Crystal & Case & Theory & Remark & Segregation energy to the first (surface) atomic layer, referenced to the eighth layer (negative if favorable) [eV] & Segregation energy from the eighth atomic layer to the second atomic layer (a fourfold site next to two anions) (negative if favourable) [eV] & Segregation energy from the eighth atomic layer to the second atomic layer (a threefold site next to one anion) (negative if favourable) [eV] & Energy change on moving the substituent from the eighth atomic layer to the fourth (negative if favourable) [eV] & Energy of the substituent in layer 6 relative to layer 8 (negative if favourable) [eV] \\
\hline
bare c(4×4)β-reconstructed AlAs(001) surface & neutral P atom on As's site, 1.28 nm² surface cell & r2SCAN+rVV10 & this method missed its lab check & 0.51 & 0.14 & 0.25 & -0.09 & 0.01 \\